TiSc3N4 (R-3m, no. 166)
functional: r²SCAN
bulk modulus B0: 233 GPa

La2O4 (C2/m, no. 12)
functional: r²SCAN
bulk modulus B0: 128 GPa

Ti5Si4 (P41212, no. 92)
functional: PBEsol
bulk modulus B0: 153 GPa

GaNb5C2 (Immm, no. 71)
functional: r²SCAN
bulk modulus B0: 210 GPa

GaNaK2P2 (Ibam, no. 72)
functional: r²SCAN
bulk modulus B0: 27 GPa

Ni3W (Pmmn, no. 59)
functional: r²SCAN
bulk modulus B0: 273 GPa

CaAuGe (Pnma)
functional: r²SCAN
bulk modulus B0: 76 GPa

Mg4NiO6H2 (P-3m1, no. 164)
functional: r2SCAN+U+rVV10
bulk modulus B0: 105 GPa

Li3Pd3Be2 (P4mm)
functional: r²SCAN
bulk modulus B0: 49 GPa

ordered Ba0.5Ca0.5O (Pnma, no. 62)
functional: r²SCAN
bulk modulus B0: 84 GPa

LiNbO3-type SnZnO3
functional: r²SCAN
bulk modulus B0: 195 GPa

HfTaN (P-3m1)
functional: r²SCAN
bulk modulus B0: 240 GPa